Computed values

When the (001) surface plane of B1 TiC (13.0 Å film) is calculated with DFT-LDA (remark: doubtful: it includes the strain energy of another functional's geometry), the surface energy per unit area is 2.17 J/m2. Measurements on TiC (Fm-3m) find a mean surface energy of 1.19 J/m² (face).
When the (100) surface plane of rutile SnO2 (9.5 Å film) is calculated with revPBE (remark: doubtful: it includes the strain energy of another functional's geometry), the surface energy per unit area is 0.91 J/m2.